First-principles data

Compound, Method, Remark, Energy difference between the Cu interstitial or interstitialcy and the most stable state of Cu there [eV]
intergranular diffusion of Cu along the Σ5 (001) twist grain boundary of fcc Rh, r²SCAN, this method missed its lab check; may depend on the cell's width, 1.21